Q: What does PBEsol give for a neutral Al-on-Fe antisite (AlFe) (next to 4 Al and 4 Fe) in cubic Fe3Al [Fm-3m] (32-site supercell, μ_Fe at the Fe-rich limit)?
A: The energy of formation is 0.8 eV.

Q: What does PBEsol give for the (001) face of orthorhombic Ni2Cu3 [Immm] (6.3 Å thick film)?
A: The E_vac − EF is 4.1 eV.

Q: What does PBE+D3(BJ) give for a two-dimensional crystal of rhombohedral Sb2Se2Te [R3m] (1-layer slab)?
A: The energy of cleavage is 0.5 J m⁻².

Task: estimate the PBEsol result for trigonal Si3Ge2Sn [P3m1].
Answer: unit-cell parameter a 4.016 angstrom and lattice constant c 9.903 angstrom